Calculated properties

CuInSiS4 [I-4] by HSE06 => calculated minimum direct energy gap 2.84 eV, bandgap calculated with spin–orbit coupling (SOC) 2.81 eV